First-principles data

Task: estimate the HSE result for V_O defect in the interface region of SiO2 on Si(001) (3.9 Å into the amorphous SiO2 from interface 2, at a site bonded to 2 Si) (remark: one site in one model; shallow levels aren't counted).
Answer: thermodynamically stable charge state across the entire band gap of Si 0.00 e